Calculated properties

LDA predicts that Al3As2Sb in P3m1 (remark: doubtful: it includes the strain energy of another functional's geometry) has a formation energy of -0.32 eV per atom.

revPBE gives the Na-Ag-Al-Sn compound Na4AgAlSn2 in C2/m a formation energy of -0.14 eV per atom.

LDA gives the cobalt nickel silicide Co3NiSi8 in Cmmm a formation energy of -0.60 eV per atom.

PBE predicts that GeBi2Se2Te2 in I-4m2 has a formation energy of -0.11 eV per atom.

PBEsol predicts that GaBNP in P-6m2 (remark: doubtful: it includes the strain energy of another functional's geometry) has a formation energy of -0.12 eV per atom.

PBEsol gives ordered In0.5Ga0.5Sb in F-43m a formation energy of -0.07 eV per atom.

optB88-vdW gives the bismuth ruthenium iron oxide Bi2RuFeO6 in P4/mmm (remark: doubtful: it includes the strain energy of another functional's geometry) a formation energy of -1.25 eV per atom.

PBE predicts that the hafnium niobium carbide HfNbC2 in C2/c has a formation energy of -0.83 eV per atom.

RPBE gives Sr2SbF in P4/mmm a formation energy of -2.19 eV per atom.

PBE gives PrCoB4 in Pbam a formation energy of -0.41 eV per atom.

PBE predicts that the titanium tin niobium selenide TiSnNbSe6 in Cm (remark: doubtful: it includes the strain energy of another functional's geometry) has a formation energy of -0.71 eV per atom.

PET-MAD-S 1.6 (machine-learned potential) predicts that FeSi-type RuGe has a formation energy of -0.27 eV per atom.

PBE+U predicts that the magnesium rhodium iron oxide Mg3RhFeO6 in C2/c has a formation energy of -2.10 eV per atom.

LAK gives the bismuth ruthenium oxide BiRuO3 in R3c (remark: doubtful: it relaxed to a cell whose proportions differ from the given one's by over 8%) a formation energy of -1.20 eV per atom.

r2SCAN predicts that the gold indium telluride AuInTe2 in R3m (remark: doubtful: it includes the strain energy of another functional's geometry) has a formation energy of -0.27 eV per atom.

LDA gives ordered Sc0.4In0.2Al0.4N in R-3m a formation energy of -1.54 eV per atom.